Computed values

Q: What does HSE06 give for O substituting for Cl (4-fold site) in Rb2AgBiCl6 (I4/m) (1 in 18)?
A: The calculated E$_{LUMO}$ − E$_{HOMO}$ is 0.000 eV.